Calculated properties

We ran a collision-limit estimate on ωB97M(2)//PBE0-D3(BJ) on the gas-phase reaction TeCl(NEtMe) → TeCl + NEtMe (remark: not checked against measurements; spin-orbit coupling is treated only roughly) and found that its upper-bound log10 k(p→∞) at 200 °C, with k in s⁻¹ is -3.7, its upper-bound log10 k(p→∞) at 300 °C, with k in s⁻¹ is 0.2 and its upper-bound log10 k(p→∞) at 400 °C, with k in s⁻¹ is 2.9.
We ran r2SCAN on a freestanding 1.14-nm-thick (001)-oriented thin film of TaP (I4_1md, tetragonal) (at 300 K, transport along the less conducting in-plane <100> axis, 8 atomic planes, top and bottom surfaces differ, upper one terminated by Ta) (remark: not checked against measurements; magnetic here, unlike the bulk, perhaps spuriously; functionals differ widely on its moments) and found that its ballistic conductance per unit width for a Fermi level shift of -0.2 eV is 5.94 G₀/nm, its ballistic conductance per unit width for a Fermi level shift of -0.1 eV is 4.92 G₀/nm, its ballistic conductance per unit width for a Fermi level shift of +0.1 eV is 3.30 G₀/nm and its ballistic conductance per unit width for a Fermi level shift of +0.2 eV is 3.64 G₀/nm.